Task: estimate the PBEsol result for CoPt2Ni3 [Cm].
Answer: shortest Pt nearest-neighbour distance 2.515 angstrom and maximum distance from Pt to its first-shell neighbors 2.702 angstrom

Task: estimate the PBEsol result for Ta3PtSi4 [Pm].
Answer: shortest Pt nearest-neighbour distance 2.379 angstrom and maximum distance from Pt to its first-shell neighbors 2.387 angstrom